DFT results

[rev-vdW-DF2] the reaction Ru(EtCp)(dmpd)* → Ru(CH3C(CH)CHC(CH2)CH3)(EtCp)* + H* on Ru(0001) precovered with 7.5 O per nm², 1.59 nm² cell, dmpd: 2,4-dimethylpentadienyl: TS C···H distance (bond cleavage) = 1.59 Å, imaginary frequency of the transition state (magnitude, rigid slab) = 951 cm-1, Q_ads^TS (Bader, net) = 0.20 e, ZPE correction to Ea,fwd = -0.25 eV
[rev-vdW-DF2] CH₃CHOH* → CH₂CHOH* + H* on Rh(111): TS C···H distance (bond cleavage) = 1.50 Å, imaginary frequency of the transition state (magnitude, rigid slab) = 852 cm-1, Q_ads^TS (Bader, net) = -0.03 e, ZPE correction to Ea,fwd = -0.15 eV
[rev-vdW-DF2] CH₂CHCH₂* → CH₂CHCH* + H* on Mo(110): TS C···H distance (bond cleavage) = 1.76 Å, imaginary frequency of the transition state (magnitude, rigid slab) = 795 cm-1, Q_ads^TS (Bader, net) = -1.13 e, ZPE correction to Ea,fwd = -0.15 eV